Computed values

Crystal	Space group	Functional	Remark	Formation energy [eV atom⁻¹]
SnTi2SiO8	Pmmm, #47	PBEsol	-	-2.60
GeSn3C6	Cm, #8	rSCAN	doubtful: it includes the strain energy of another functional's geometry	0.83